First-principles data

With r2SCAN meta-GGA, we obtain for MoPt2-type Pt2W (-2.25% [100] uniaxial strain) a first-shell W bond distance (max.) of 2.799 Å and a mean strain normal to the load axis of 0.609 %.